crystal & case & theory & remark & transition-state Ru–C bond length for the bond being broken [angstrom] & transition-state C–H distance for the bond being formed [angstrom] & imaginary frequency of the transition state (magnitude, rigid slab) [1/cm] & net adsorbate charge at the transition state from Bader analysis [e] & ZPVE correction to the forward barrier height [eV] \\
\hline
reaction Ru(EtCp)2* + H* → Ru(EtCp)* + EtCpH* on Ru(10-15) precovered with 11.8 H per nm² & 1.69 nm² cell, EtCpH: 1-ethylcyclopentadiene & rev-vdW-DF2 & the barrier may be too low, as DFT didn't follow the whole path; DFT didn't follow the whole path & 2.18 & 1.44 & 751 & -0.37 & -0.05 \\